Simulation summary

1. In3AlAs4 in P3m1, #156, (11-20) surface plane, 6.3 Å film: optPBE-vdW CBM depth below vacuum 4.42 eV
2. SrAg2Te2 in I4/mmm, #139, (100) surface plane, 8.4 Å film: HISS CBM depth below vacuum 3.38 eV
3. MgZn2S2Te in Imm2, #44, (100) surface plane, 10.0 Å film: DFT-LDA CBM depth below vacuum 3.65 eV
4. cubic MgO2, (110) surface plane, 5.1 Å film: HSE06 hybrid DFT CBM depth below vacuum 1.92 eV
5. InGaSe2 in P3m1, #156, 2D slab, 2 layers: HSE06@PBE CBM depth below vacuum 4.29 eV
6. Na2LiCoH6 in P-3m1, #164, (11-20) surface plane, 10.0 Å film: HISS CBM depth below vacuum 2.10 eV
7. LaTl5Te4 in C2/m, (010) surface, 6.9 Å film: r2SCAN meta-GGA CBM depth below vacuum 3.46 eV
8. Zn3S2Te in P3m1, #156, (11-20) surface plane, 7.9 Å film: TASK CBM depth below vacuum 2.51 eV
9. Ga2AlAsTe3 in Cm, #8, (010) surface plane, 4.1 Å film: HSE06 hybrid DFT CBM depth below vacuum 3.43 eV
10. orthorhombic BaCu2Se2, (001) surface plane, 16.0 Å film: HSE06 hybrid DFT CBM depth below vacuum 1.83 eV
11. Ca4GeS5, (100) film, about 9 Å thick (on the ordered crystal's own axes): HSEsol CBM depth below vacuum 1.77 eV
12. Cd4HgS3Se2 in R3m, #160, (010) surface plane, 6.3 Å film: HLE16 CBM depth below vacuum 4.88 eV
13. TaAsO5 in P4/n, #85, (100) surface plane, 6.6 Å film: HSE06 hybrid DFT CBM depth below vacuum 4.87 eV
14. HfZrS2Se2 in C2/m, #12, 2D slab, 2 layers: HSE03 CBM depth below vacuum 5.09 eV
15. Cd2OS in I-42d, #122, (110) surface plane, 3.9 Å film: DFT (PBEsol) (remark: doubtful: this method may have relaxed the cell to another structure than the given one) CBM depth below vacuum 4.18 eV
16. K2TeBr4I2 in C2/m, (001) surface, 6.4 Å film: vdW-DF-cx CBM depth below vacuum 3.92 eV